According to r2SCAN+rVV10, Ge-site Mn (Mn_Ge) in ordered GeSe0.75S0.25 in P-1, No. 2 (chemically ordered alloy, 2i lattice site, coordination shell of 1 S and 2 Se with mean radius 2.53 Å) has a distance from the Mn atom to its nearest neighbour, S (charge 0) of 2.43 Å and a displacement of the Mn atom from the lattice site (charge 0) of 0.51 Å.